Computed values

Formula; Symmetry; Theory; Mass density [g cm⁻³]; ΔE vs. competing phases [meV per atom]
Cr₂Ba₂RbF₁₁; I4/mmm, tetragonal; r²SCAN+U+rVV10; 4.27; 12